{"compound": "rhombohedral Ca4IrO6", "space_group": "R-3c, no. 167", "method": "DFT-r2SCAN", "root-mean-square displacement of Ca along one axis at 298 K [angstrom]": 0.082, "root-mean-square displacement of Ir along one axis at 298 K [angstrom]": 0.058, "root-mean-square displacement of O along one axis at 298 K [angstrom]": 0.088}